Calculated properties

Mo2SeSTe2, 2D form; PBE (remark: doubtful: the cell and its end members may not have kept one structure); mixing enthalpy ΔH_mix with respect to MoSTe and MoSeTe in the same 2D structure: -2.750 meV per atom